First-principles data

| Formula | Symmetry | Case | Theory | Remark | Result |
|---|---|---|---|---|---|
| Ni3Ge | No. 194 | - | MS-PBEl | - | density of states within about 0.2 eV of the Fermi level 0.725 states/eV per atom |
| ordered Hf0.5Ti0.5PtCuIn | No. 82 | - | MACE-MPA-0 (machine-learned potential) | without LO-TO splitting | highest zone-center phonon frequency 214 cm-1 |
| SmAgO2 | No. 166 | - | DFT (PBEsol) | - | formation energy -2.07 eV/atom |
| URuIn5 | No. 123 | - | optB86b-vdW | not the ground state | net magnetic moment 0.32 μB/atom |
| RePd4Ag | No. 47 | - | MACE-MPA-0 (machine-learned potential) | - | volume 15.5 Å³/atom |
| ordered RbTa0.5Nb0.5O3 | No. 44 | - | WC | - | mean electron effective mass 0.56 m_e |
| C14H20AuF12N2O2 | No. 13 | - | rVV10 | - | formation energy -0.68 eV/atom |
| Rb2LaLuTe4 | No. 10 | - | MS1 | - | volume 39.4 Å³/atom |
| ZrCo5 | No. 216 | - | OFR2 | - | density of states within about 0.2 eV of the Fermi level 1.245 states/eV per atom; spin polarisation near the Fermi level -74.76 %; largest spin moment on one atom 1.709 μB |
| PAt3 | No. 148 | - | HSE06+D3(BJ) | without LO-TO splitting | highest zone-center phonon frequency 284 cm-1 |
| CuAgB2Se4 | No. 82 | (001)-plane biaxial strain: +1.5% | BEEF-vdW | - | energy relative to the unstrained cell 2.208 meV/atom; mean in-plane stress, positive in tension 1.242 GPa |
| B11 TiAg | P4/nmm | -0.8% uniaxial strain along [110] | rev-vdW-DF2 | doubtful | mean Fermi velocity 3.259 10⁵ m/s |